Within DFT (r2SCAN), triclinic Cu4O(AsO4)2 (P-1, #2) (remark: without LO-TO splitting) is found to have a top optical phonon of 861 cm-1. Within DFT (r2SCAN), trigonal In2AlF9 (P321, #150) (remark: without LO-TO splitting) is found to have a top optical phonon of 687 cm-1. monoclinic Na2MoO2F4 (P21/c, #14) was studied in DFT (r2SCAN) (remark: without LO-TO splitting), where its top optical phonon equals 1021 cm-1. pyrochlore Lu2V2O7 was studied in r²SCAN+U (remark: without LO-TO splitting), where its top optical phonon equals 766 cm-1. orthorhombic Bi(SO4)F (Pnma, #62) was studied in DFT (r2SCAN) (remark: has imaginary modes; without LO-TO splitting), where its top optical phonon equals 1246 cm-1. Within DFT (r2SCAN), hexagonal Ti5Ga3 (P63/mcm, #193) (remark: without LO-TO splitting) is found to have a top optical phonon of 319 cm-1. Within r²SCAN+U, monoclinic Sr2YWO6 (C2/m, #12) (remark: without LO-TO splitting) is found to have a top optical phonon of 808 cm-1. Within DFT (r2SCAN), monoclinic HoMoO4Cl (C2/m, #12) (remark: without LO-TO splitting) is found to have a top optical phonon of 971 cm-1. Within DFT (r2SCAN), hexagonal La3WO6(BO3) (P63, #173) (remark: without LO-TO splitting) is found to have a top optical phonon of 1286 cm-1. orthorhombic PtSiSb (Pbca, #61) was studied in DFT (r2SCAN) (remark: without LO-TO splitting), where its top optical phonon equals 435 cm-1. Within DFT (r2SCAN), NbP2O7 (P21) (remark: without LO-TO splitting) is found to have a top optical phonon of 1238 cm-1. Within DFT (r2SCAN), Mg2V2O7 (C2/m) (remark: without LO-TO splitting) is found to have a top optical phonon of 932 cm-1. (H3O)NO3 (Pna21) was studied in r²SCAN+rVV10 (remark: without LO-TO splitting), where its top optical phonon equals 2963 cm-1. Within r²SCAN+U, orthorhombic FeAl2TeO8 (Cmmm, #65) (remark: without LO-TO splitting) is found to have a top optical phonon of 834 cm-1. Within r²SCAN+U, Ca2TaVO6 (P21/c) (remark: without LO-TO splitting) is found to have a top optical phonon of 817 cm-1. Within DFT (r2SCAN), BaBi2Mo4O16 (C2/c) (remark: without LO-TO splitting) is found to have a top optical phonon of 975 cm-1.